DFT results

crystal	space group	case	functional	average volume per atom [Å^3/atom]
monoclinic H4 Si1	C2/c, monoclinic	P = 8 GPa	r2SCAN+rVV10	8
rhombohedral As2 Ga5 P3	R3m, rhombohedral	-	LDA	21
Cd2Hg2STe3	R3m	-	PBEsol	32
CaPdRuGe2	I-4m2	-	r2SCAN	18
Hf3MoCN3	Pm-3m	-	PBEsol	11
tetragonal Al3 In2 P5	I-4m2, tetragonal	P = 3 GPa	HSE06	22
rhombohedral Al1 In2 O6 Sc1	R-3, rhombohedral	-	r2SCAN+rVV10	11
tetragonal Ag2 Cu1 Sn1	P4/mmm, tetragonal	-	LDA	16
cubic Ga1 Li1 Pd1 Zr1	F-43m, cubic	-	LDA	15
CsSbTe2	R-3m	-	PET-OMAD-S+D3(BJ) (machine-learned potential)	36
CoCu2Al	Pmmm	-	SevenNet-l3i5 (machine-learned potential)	12
cubic Bi3 Sb1 Tl4	P-43m, cubic	-	HSE12s	40